DFT results

perovskite KMgF3, Ga_Mg center, site fraction 1/8
functional: MACE-MPA-0 (machine-learned potential)
ΔE_sub: 4.37 eV

kesterite-type Cu2ZnSnS4, In_Sn center, site fraction 1/4
functional: DFT-PBEsol
ΔE_sub: -0.24 eV

Fe3O4 [I41/amd], Cu_Fe center (4-fold site), site fraction 1/12
functional: DFT (r2SCAN)
ΔE_sub: 1.68 eV

CdZnSeTe [R3m], In_Cd center, site fraction 1/7
functional: DFT-PBEsol
ΔE_sub: 0.96 eV

HfWTi2O8 [Pmm2], In_Ti center (site 1 of 2), site fraction 1/4
functional: WC
remark: doubtful: it includes the strain energy of another functional's geometry
ΔE_sub: 4.25 eV

TiTaSi4 [F222], Zr_Ti center, site fraction 1/6
functional: DFT-PBEsol
ΔE_sub: 0.17 eV

Ge3Si5 [P1], P substituting for Si (site 5 of 5), 1 in 20
functional: PET-OMAD-S (machine-learned potential)
ΔE_sub: 0.05 eV

3R-AgGaO2, S_O center, site fraction 1/14
functional: DFT-PBEsol
ΔE_sub: 2.78 eV

IrCu6Al [P4/mmm], Ni substituting for Ir, 1 in 4
functional: DFT-PBE
ΔE_sub: -0.21 eV

HfNbCN [R3m], Ti substituting for Nb, 1 in 7
functional: DFT-PBEsol
remark: doubtful: it includes the strain energy of another functional's geometry
ΔE_sub: -0.93 eV

ScAlN2 [P-3m1], Hf substituting for Sc (site 1 of 2), 1 in 12
functional: r2SCAN+rVV10
ΔE_sub: 0.13 eV

ScSbSe2Te [R3m], I_Se center (6-fold site), site fraction 1/14
functional: MACE-MPA-0+D3(BJ) (machine-learned potential)
ΔE_sub: 0.53 eV

Sn2Si5Ge7 [Cm], In_Si center (site 3 of 3), site fraction 1/10
functional: DFT (r2SCAN)
remark: doubtful
ΔE_sub: 0.32 eV

Cu2Cd3Sn3O8 [C2], Ag_Sn center (site 2 of 2), site fraction 1/6
functional: MACE-MPA-0+D3(BJ) (machine-learned potential)
ΔE_sub: 0.98 eV

HfTiIr2Si4 [Pm], Pt_Ir center (site 1 of 2), site fraction 1/8
functional: DFT (r2SCAN)
remark: doubtful: it includes the strain energy of another functional's geometry
ΔE_sub: -0.03 eV

tetragonal SrC2 [I4/mmm], Y_Sr center, site fraction 1/8
functional: rVV10
ΔE_sub: -0.15 eV

Ga3Al2P3As2 [Cm], Si_As center (next to 3 Al and 1 Ga), site fraction 1/6
functional: DFT-PBE
ΔE_sub: 1.94 eV

PdSi [P213], Ga_Si center, site fraction 1/16
functional: DFT (r2SCAN)
ΔE_sub: -0.93 eV

Au, Fe_Au center, site fraction 1/27
functional: MS2
remark: doubtful: it includes the strain energy of another functional's geometry
ΔE_sub: 0.41 eV

LaSbO4 [Pbcn], Ta_Sb center, site fraction 1/8
functional: DFT (r2SCAN)
ΔE_sub: -5.51 eV

MgSnSb2 [R3m], Bi_Sn center, site fraction 1/7
functional: DFT (r2SCAN)
ΔE_sub: 0.58 eV

Al2SbAs [P-4m2], Sn_As center, site fraction 1/8
functional: DFT-PBEsol
remark: doubtful
ΔE_sub: 1.65 eV

SrGaGeH [P3m1], La substituting for Sr, 1 in 9
functional: DFT-PBEsol
ΔE_sub: -0.22 eV

Ga2AlP2Sb [P3m1], Ge_P center (next to 1 Al and 3 Ga), site fraction 1/8
functional: DFT-PBEsol
remark: doubtful: it includes the strain energy of another functional's geometry
ΔE_sub: 0.98 eV